Calculated properties

| formula | space group | system | theory | density of states within about 0.4 eV of the Fermi level [states/eV per atom] |
|---|---|---|---|---|
| MgPtIn4 | I4/mcm | Co substituting for Pt, 1 in 4 | r2SCAN+rVV10 | 0.444 |